[r²SCAN] TaRuCu2 (I4/mmm, No. 139): lattice parameter a = 3.636 Å, lattice constant c = 8.183 Å, mass density = 12.56 g/cc, average nearest-neighbor distance = 2.571 Å, minimum interatomic distance = 2.571 Å
[HSE06] Pd6Sb2P (P31m, No. 157), neutral Sb_{Pd} defect (12-fold site), 27-atom supercell: density of states within about 0.4 eV of the Fermi energy = 0.337 states/eV per atom
[r2SCAN+D3(BJ)] CdI2-type hafnium(IV) telluride: lattice parameter a = 3.961 Å, lattice constant c = 6.766 Å; vs measured: a = 3.95, c = 6.69 Å (1T)
[PBEsol] Ba3In2O5Se (P4/mmm, No. 123), neutral Ba_{i} defect, 33-atom cell, μ_i = μ_i(pure element) (remark: doubtful): formation enthalpy = 3.58 eV